With HSE06-D3(BJ)//r²SCAN+rVV10 with a CCSD(T) cluster correction, we obtain for the etch step (*O)3Ti(OH) + HF(g) + H2O(g) → (*O)3TiF + H2O(g) + H2O(g) (HF replacing OH, with H2O as the proton's relay; Ti in place of the reacting Si atom) on α-cristobalite SiO₂(101) at a single-silanol coverage of 4.9 groups/nm² (simulation cell of 1.63 nm²) (remark: r2SCAN+rVV10 missed its lab check on barriers; a barrierless path may exist; a higher saddle may lie on the way; the saddle covers only a later part of the step; the saddle covers only part of the step) a backward barrier from the surface-bound products of 0.18 eV.

With rev-vdW-DF2//r²SCAN+rVV10, we obtain for the reaction In(CH3)3(g) + NH2* → NH(In(CH3)2)* + CH4(g) (exchange with a surface group; the two bonds swap partners) at a surface Al atom on otherwise clean AlN(10-10) (a neighbouring N bears H, 1.23 nm² cell) (remark: not checked against measurements; other bonds change too; the reference surface relaxed to a lower form; the surface rearranged as it relaxed) a backward barrier from the adsorbed products of 1.30 eV.

Calculations on the etch step (*Ge)(*Si)(*SiH)SiF + HF(g) + H2O(g) → (*Ge)(*SiH)SiF2 + *SiH + H2O(g) (HF breaking the Si-Si back bond, with H2O as the proton's relay; Ge in place of one of the site's Si neighbours) on Si(100)-(2×1) surface with every surface dimer terminated by one H per atom (surface area of 1.18 nm² per cell) with rev-vdW-DF2//r²SCAN+rVV10 (remark: r2SCAN+rVV10 missed its lab check on barriers; a higher saddle may lie on the way; the saddle covers only a later part of the step; the saddle covers only part of the step) yield a backward barrier from the adsorbed product state of 1.45 eV.

With HISS, we obtain for a Ga dangling bond (back-bonds to two As and one O) near Al₂O₃ on In₀.₅Ga₀.₅As(001) with a cation-terminated surface (0.5 Å into the In0.5Ga0.5As from interface 2, the lower cation-terminated (001) face of In0.5Ga0.5As against Al2O3, total charge 0, reaction: Ga• + H2 → Ga-H + H) (remark: one path at one site in one model; the released atom ends up bonded, not free; not checked against measurements) a reverse reaction barrier of 0.15 eV.

With HISS, we obtain for a Si dangling bond (backed by two N and one O) near the interface of Si2N2O on Si(001) (3.5 Å into the amorphous Si2N2O from interface 1, total charge +1, reaction: among the atoms of Si-H + H on an anion, a step that breaks O-H and forms H-H) (remark: one path at one site in one model; a more direct path may be much lower; the H2 is bound to the site; the end is hardly a minimum; not checked against measurements) a reverse reaction barrier of 0.01 eV.

Calculations on a trivalent carbon defect bonded to three silicon atoms near the interface of SiO₂ on the polar faces of 4H-SiC (0.8 Å into the 4H-SiC from interface 2, the C face, (000-1), of 4H-SiC against SiO2, total charge 0, reaction: C• + H2 → C-H + H) with RPBE (remark: one path at one site in one model; the H2 is bound to the site; the released atom ends up bonded, not free; no saddle lies above both ends; the same calculation in HSE06 missed its lab check) yield a reverse reaction barrier of 0.91 eV.

With HSE06-D3(BJ)//r²SCAN+rVV10, we obtain for the etch step (*Ge)GeF3 + HCl(g) → *GeH + GeClF3(g) (HCl breaking the last Ge-Ge back bond; once the site has reacted with 2 HF) on Ge(100)-(2×1), with one H on each dimer atom (1.28 nm² cell) (remark: r2SCAN+rVV10 missed its lab check on barriers; may include the relief of strain in an etched pit; other bonds change too) a reverse barrier from an intermediate of 0.63 eV.

Calculations on the etch step (*Si)SiCl3 + HCl(g) → *SiH + SiCl4(g) (HCl breaking the last Si-Si back bond; once the site has reacted with 2 Cl2) on Si₀.₅Ge₀.₅(100)-(2×1) slab with every dimer atom bonded to a single Cl (surface area of 1.22 nm² per cell) with rev-vdW-DF2//r²SCAN+rVV10 (remark: r2SCAN+rVV10 missed its lab check on barriers; a barrierless path may exist; a higher saddle may lie on the way; includes the strain of a crowded layer; one random arrangement of the alloy; other bonds change too; the saddle covers only a later part of the step; the saddle covers only part of the step) yield a backward barrier from the adsorbed product state of 2.61 eV.

With HISS, we obtain for a near-interface Si dangling bond with three Si back-bonds at Al₂O₃/Si(001) (0.9 Å into the Si from interface 1, the upper (001) face of Si against Al2O3, total charge 0, reaction: Si-H + H2O → Si-OH + H2) (remark: one path at one site in one model; a route with other bond changes is lower; an end point may not be fully relaxed; more than one step, with one saddle converged; the path dips below its end; not checked against measurements) a reverse reaction barrier of 1.08 eV.

With r²SCAN+rVV10, we obtain for a threefold-coordinated C atom with one dangling bond and three Si neighbours, near the interface between Al₂O₃ and 4H-SiC(0001) (1.0 Å into the 4H-SiC from interface 2, the C face, (000-1), of 4H-SiC against Al2O3, total charge 0, reaction: among the atoms of C• + H2, a step that breaks C-H and Al-H and forms C-H, Al-H and Al-H) (remark: one path at one site in one model; a more direct path may be much lower; an end point may not be fully relaxed; more than one step, with one saddle converged; the same calculation in HSE06 missed its lab check) a reverse reaction barrier of 0.86 eV.

Calculations on the etch step *TiF2 + HF(g) → *TiF2-F + H (on 1 O) (HF splitting its H-F bond; once the site has reacted with 2 HF) on clean TiO₂-terminated (001) surface of tetragonal SrTiO₃ (surface area of 1.21 nm² per cell) with HSE06-D3(BJ)//r²SCAN+rVV10 (remark: not checked against measurements; a barrierless path may exist; a lower path may exist; other bonds change too; the product isn't quite the equation's; the reference surface relaxed to a lower form) yield an activation energy of the reverse reaction of 1.51 eV.

Calculations on an N dangling bond bonded to two Si, close to the interface of Si₃N₄ on (001) Si (0.1 Å into the Si from interface 2, total charge +1, reaction: N-H → bare N + H in a nearby bond) with HISS (remark: one path at one site in one model; the products have a lower arrangement; not checked against measurements) yield a reverse reaction barrier of 0.43 eV.